N3Sr2Ta in C2/c by r2SCAN → effective electron mass at 8° to the a* axis 0.98 m_e, electron mass parallel to the b-axis 2.4 m_e, electron effective mass in a direction tilted 8 degrees from the c axis 3.0 m_e